Simulation summary

When CuHFCl (R3m, no. 160) (ε$_{biax}$ = +2% in the (0001) plane) is calculated with LDA, the volume is 15.9 Å³ per atom.
We ran PBEsol on ordered Hf$_{0.5}$Zr$_{0.5}$N (Fdd2, no. 43) and found that its density of states within about 0.4 eV of the Fermi level is 0.254 states/eV per atom and its energy relative to the P-6m2 order is 0.698 meV/atom.